First-principles data

We ran LDA on an atomically thin sheet of InSbS (space group C2/m) (2-layer) and found that its energy of cleavage is 0.24 J/m2.
When Zr-site Ta (Ta_{Zr}) in intermetallic ScZrAuZn (space group P4mm) (1-in-8 replacement) is calculated with HSE06, the density of states within about 0.4 eV of the Fermi energy is 0.609 states/eV per atom.
When a neutral Mg monovacancy (V_{Mg}) (site 2 of 5) in intermetallic Mg12AuIn3 (space group P4/mmm) (32 atoms/cell) is calculated with PBEsol (remark: doubtful), the density of states within about 0.4 eV of the Fermi energy is 0.438 states/eV per atom.
We ran r2SCAN+SOC on Cu substituting for Pt (site 3 of 4) in MoPt9In2 (space group P4/mmm) (1 in 18) and found that its ΔE_sub is 0.24 eV.
When Li substituting for Mg in MgAg2Zn (space group Fm-3m) (1 in 8) is calculated with r2SCAN (remark: doubtful), the ΔE_sub is -0.08 eV.
We ran PBEsol on a neutral Ta monovacancy (V_{Ta}) (next to 3 Ag, 9 Co and 4 Ta) in intermetallic Ta4Co7Ag (space group R-3m) (36 atoms/cell) (remark: doubtful: two programs disagree under PBEsol) and found that its total spin moment per cell is 0.000 Bohr magnetons.
When a neutral Te-on-Mo antisite (next to 5 S and 1 Te) in WMoS3Te (space group Pm) (24-atom cell, from the pure elements) is calculated with PET-OMat-S (machine-learned potential) (remark: doubtful: it includes the strain energy of another functional's geometry), the ΔEf is 5.89 eV.
Experimentally, undoped ZrSiO4 (body-centred tetragonal, I41/amd) has a band gap of 6.5 eV (approximate experimental value). We ran r2SCAN on Y substituting for Zr in ZrSiO4 (space group I41/amd) (1 in 8) and found that its calculated largest Eg near the Fermi energy is 5.154 eV and its calculated energy of the lowest unoccupied state relative to the highest occupied state is 0.000 eV.
When intermetallic La2PtGa (space group P2_1/m) is calculated with PBEsol, the bulk modulus B is 66 GPa.
When Mn substituting for Pd in NbPd2 (space group Immm) (10% Mn) is calculated with PBEsol, the density of states within about 0.4 eV of the Fermi energy is 0.707 states/eV per atom, the spin polarization P close to the Fermi level is -11.55 %, the total spin moment per cell is 3.314 Bohr magnetons and the largest on-site spin moment is 3.260 Bohr magnetons.
We ran r2SCAN+D3(BJ)-ATM on neutral H in an interstitial position (H_{i}) in Cu6InSi (copper indium silicide) (space group Pmm2) (32 atoms/cell) and found that its density of states within about 0.4 eV of the Fermi energy is 0.255 states/eV per atom.
When intermetallic Zr3Rh2PdAl3 (space group P-62m) is calculated with SevenNet-l3i5 (machine-learned potential), the bulk modulus B is 137 GPa.